DFT results

Task: estimate the PET-OMAD-S (machine-learned potential) result for SnCdNaCsS4 (I-4, no. 82).
Answer: cell volume per atom 28.2 Å³ per atom

Q: What does vdW-DF-C09 give for In2BiSbO8 (Immm) (remark: without LO-TO splitting)?
A: The ω_max(Γ) is 678 cm⁻¹.